Calculated properties

crystal & space group & system & functional & result \\
\hline
Al4PAs2Sb & R3m, rhombohedral & - & PBEsol+D3(BJ)-ATM+SOC & cell volume per atom 23.1 A^3/atom \\
Li2NbBiO6 & R3, rhombohedral & -0.5% biaxial strain in the (0001) plane & DFT-PBE & theoretical VBM–CBM gap 1.62 eV \\
InGaAlAs3 & P3m1, trigonal & - & DFT-PBEsol & G_VRH 35.02 GPa; VRH-averaged elastic modulus E 88.97 GPa; elastic stiffness coefficient c11 116.1 GPa; elastic stiffness coefficient c12 40.13 GPa; elastic stiffness coefficient c13 34.89 GPa \\
Fe4SiO8 & P-1, triclinic & - & PBE+U & highest spin moment of any atom 4.300 Bohr magnetons \\